Calculated properties

| Compound | Space group | Case | observed | Functional | Remark | Result |
|---|---|---|---|---|---|---|
| Ga4InPSb4(010) surface | Cm, No. 8 | 6.4 Å thick film | - | PBEsol+D3(BJ) | - | E_vac − E_VBM 4.7 eV |
| PtIrSi2(100) surface | Pmn21, No. 31 | 3.5 Å thick film | - | r²SCAN+rVV10 | - | electronic DOS in a window of about ±0.4 eV centered on the Fermi energy 0.556 states/eV per atom |
| SnGe7 | Cm | Ga substituting for Sn, 1 in 4 | - | DFT-LDA | - | substitution energy -0.2 eV |
| YLaO3(11-20) surface | P3m1, No. 156 | 3.8 Å thick film | - | DFT (PBEsol) | - | mean NN distance 2.158 Å; distance between the top and bottom atomic planes of the slab 2.416 Å; shortest interatomic distance 2.116 Å |
| MgBe3O4 | Cm | (010) surface, 5.7 Å film | - | DFT (PBE) | - | E_vac − E_VBM 6.0 eV |
| chalcopyrite CdGeAs2 | I-42d, No. 122 | - | band gap = 0.54 eV (chalcopyrite) | PBE0 | doubtful: the gap is so narrow that the bands may be crossed or inverted | computed E_gap 0.1 eV |
| Bi2O2Se(101) surface | I4/mmm, No. 139 | 11.2 Å thick film | - | DFT (PBE) | - | electron affinity (EA) 3.2 eV |
| Ge2SiC(11-20) surface | P3m1, No. 156 | 7.0 Å thick film | - | r2SCAN meta-GGA | - | E_vac − E_VBM 4.7 eV |
| Zn2Mg3O5 | R-3m, No. 166 | substitutional aluminum impurity at the zinc site (Al_{Zn}), 1 in every 8 substituted | - | DFT (PBEsol) | - | a 3.004 Å; c 36.71 Å; mean dopant-site bond length (CN = 6) 1.975 Å; relative change in volume per atom 0.697 % |
| YScAl2O6 | R3 | - | - | PBE0 | doubtful: it includes the strain energy of another functional's geometry | mixing enthalpy with respect to R3 YAl3O6 and R3 YSc3O6 68.32 meV atom⁻¹ |
| Cd2Be2Se3Te | Pmm2, No. 25 | - | - | PBE+D3(BJ) | doubtful | hole effective mass (harmonic mean over directions) 0.518 mₑ |
| Mo2SSe3 | P3m1, No. 156 | neutral vacancy on the selenium sublattice (V_{Se}) (site 1 of 3), 24-atom host supercell | - | PBE+D3(BJ) | - | mean outward relaxation of the nearest neighbours around the defect -0.034 Å; largest displacement of a host atom 0.045 Å |
| L10-ordered GaMn(110) surface | - | 3.8 Å thick film | - | DFT (PBE) | - | mean NN distance 2.648 Å; distance between the top and bottom atomic planes of the slab 2.131 Å; shortest interatomic distance 2.648 Å |
| 4H-Ag | P63/mmc | (0001) surface, 7.2 Å film | - | DFT (PBEsol) | - | electronic DOS in a window of about ±0.2 eV centered on the Fermi energy 0.307 states/eV per atom |
| rutile WO2 | P42/mnm, No. 136 | - | WO2 (P21/c): formation enthalpy = -589.5 kJ/mol (298.15 K) | WC | - | ΔEf -2.0 eV per atom |
| PtNiGeSi | P21/m | (010) surface, 7.2 Å film | - | DFT (PBE) | - | WF 4.7 eV |
| SnSi2(100) surface | I-4m2, No. 119 | 4.1 Å thick hydrogen-passivated film | - | DFT-LDA | - | electron affinity (EA) 3.6 eV |
| Ga3InSe3S | P3m1, No. 156 | - | - | PBE+D3(BJ) | - | a 3.798 Å; c 16.02 Å |
| Ti3TaSi4 | Pmmm, No. 47 | substitutional niobium impurity at the titanium site (Nb_{Ti}) (site 1 of 3), 1 in every 12 substituted | - | PET-OMat-S (machine-learned potential) | - | substitution energy 0.5 eV |
| TiHfO4 | I-4m2, No. 119 | - | TiHfO4 (Pbcn): density = 7.21 g/cm³ | DFT (PBEsol) | - | density 6.396 g cm⁻³; mean NN distance 1.978 Å; average bond length from Ti to its 6 closest atoms 1.972 Å; average bond length from Hf to its 6 closest atoms 2.053 Å |
| MoWSe4 | P-3m1, No. 164 | neutral selenium-on-molybdenum antisite defect (Se_{Mo}), 36-atom cell, μi = μi(pure element) | - | PBE+D3(BJ) | doubtful | energy of formation 4.9 eV |
| AlOCl | Pmmn, No. 59 | substitutional nitrogen impurity at the oxygen site (N_{O}), 1 in every 8 substituted | - | PBE+D3(BJ) | - | a 3.180 Å; unit cell dimension b 3.673 Å; c 7.730 Å; mean dopant-site bond length (CN = 4) 1.962 Å; relative change in volume per atom 0.788 % |
| SiO2 | - | (001)-oriented slab, thickness ≈ 8 Å, Ge substituted for the outermost Si | - | HSE06 hybrid DFT | - | computed E_gap 2.9 eV |
| Ga5PAs4 | R3m, No. 160 | substitutional bismuth impurity at the arsenic site (Bi_{As}) (site 1 of 4), 25% Bi-doped | - | DFT (PBEsol) | - | a 4.056 Å; c 50.13 Å; mean dopant-site bond length (CN = 4) 2.654 Å; relative change in volume per atom 7.524 % |